Computed values

We ran r2SCAN on Li3ClI2 (Imm2) ((001)-plane biaxial strain: -0.75%) (remark: without LO-TO splitting) and found that its top zone-centre optical mode is 359 1/cm.